DFT results

compound & space group & case & method & remark & result \\
\hline
AsInPd$_{4}$ & No. 62 & - & DFT-r2SCAN & - & E$_{f}$ -0.47 eV atom⁻¹ \\
Bi$_{2}$CaZn & No. 139 & - & DFT-r2SCAN & - & bulk modulus K 39 GPa \\
NiY$_{3}$ & No. 62 & - & DFT-r2SCAN & - & total magnetic moment per atom 0.17 μB/atom \\
Sb$_{5}$Sc$_{8}$Sn & No. 82 & - & r²SCAN+rVV10 & 45% if the elements aren't told apart & Wulff area ratio A$_{hkl}$/A$_{total}$ for the dominant form 22 % \\
Cr$_{8}$O$_{48}$ScTe$_{8}$Y$_{7}$ & No. 2 & (1-101)-oriented surface & r²SCAN+U & may be polar & γ$_{surf}$ 1.34 J/m2 \\
O$_{4}$Sr$_{2}$Ti & No. 55 & (111)-oriented surface, atoms: as cut & DFT-r2SCAN & - & semilocal ionization energy 5.49 eV; electron affinity χ from a semilocal functional 2.42 eV \\
Cu$_{2}$In$_{5}$Ti$_{4}$ & No. 10 & - & DFT-r2SCAN & - & volume 18.3 Å^3/atom \\
Hf$_{4}$N$_{4}$Ta & No. 87 & - & DFT-r2SCAN & - & bulk modulus K 263 GPa \\
In$_{31}$PdSe$_{32}$Te$_{16}$ & No. 1 & - & r²SCAN+rVV10 & the magnetic order is undecided & maximum on-site magnetic moment 0.37 μB; magnetization 0.00 T; energy advantage of parallel spin alignment over the best alternative arrangement -1 meV per magnetic atom \\
ordered Ga$_{0.75}$Al$_{0.25}$P & No. 121 & - & DFT-r2SCAN & no self-trapped carrier was found & E$_{ST}$(h⁺) 0.00 eV \\
CoSc$_{2}$Zr & No. 62 & (031)-oriented surface, no spin & DFT-r2SCAN & - & γ$_{surf}$ 1.53 J/m2 \\
AlAsS$_{3}$ & No. 12 & - & DFT-HSE06 & - & theoretical smallest direct band-gap energy E$_{g}$,dir 1.91 eV; theoretical energy gap including spin-orbit interaction 1.87 eV \\
C$_{3}$MgZr$_{4}$ & No. 166 & - & DFT-r2SCAN & - & bulk modulus K 124 GPa \\
ordered ZnTe$_{0.75}$S$_{0.25}$ & No. 25 & - & r²SCAN+rVV10 & - & E$_{f}$ -0.61 eV atom⁻¹ \\
K6PdPb2 & R-3m & - & DFT-r2SCAN & - & theoretical density 3.43 g/cm3; cohesive energy per atom 1.81 eV atom⁻¹; electronic DOS g(E$_{F}$) 0.328 per eV per atom \\
Ge$_{2}$NiY & No. 63 & (131)-oriented surface & DFT-r2SCAN & on (131), with the saddle 0.14 eV below the gas & dissociative adsorption barrier of gas-phase H$_{2}$ (r2SCAN) 0 eV \\
CaSc2S4 & Pnma & - & r²SCAN, without spin-orbit coupling, over all directions & - & electron band mass 0.70 m_e \\
CuNi$_{3}$O$_{4}$ & No. 65 & - & r²SCAN+U+rVV10 & the magnetic order is undecided & total magnetic moment per atom 0.00 μB/atom \\
AuK$_{2}$Sb & No. 63 & - & DFT-HSE06 & - & theoretical smallest direct band-gap energy E$_{g}$,dir 1.59 eV \\
CdCsDyTe$_{3}$ & No. 63 & (010)-oriented surface & r²SCAN+rVV10 & - & γ$_{surf}$ 0.28 J/m2 \\
Na2MnO2 & C2/c & (100) surface & DFT-r2SCAN & on (100), C next to Mn, H to Mn and Na & E$_{FS}$(CH$_{4}$ dissociation, adjacent fragments, r²SCAN) 0.86 eV \\
Li$_{7}$O$_{24}$Ti$_{11}$ & No. 12 & - & DFT-r2SCAN & - & theoretical density 3.63 g/cm3; ΔE vs. competing phases 0 meV per atom; cohesive energy per atom 6.20 eV atom⁻¹; electronic DOS g(E$_{F}$) 0.16 per eV per atom \\
Mg24ScAl15N32 & P1 & - & r²SCANh & - & theoretical band gap 4.10 eV \\
HoInRh & No. 189 & - & DFT-r2SCAN & - & theoretical density 10.20 g/cm3; ΔE vs. competing phases 7 meV per atom; electronic DOS g(E$_{F}$) 0.58 per eV per atom \\